Computed values

According to r2SCAN, TaFe in Pm-3m, no. 221 has a reflectance at 450 nm of 53 %, a reflectance at 550 nm of 52 %, a reflectance at 633 nm of 54 % and a reflectance at 650 nm of 53 %.
According to HSE06, AgTeAt in C2/m, no. 12 has a calculated direct band gap of 0.75 eV, a calculated energy gap including spin-orbit interaction of 0.08 eV and a calculated spin-orbit-corrected direct band-gap energy of 0.08 eV.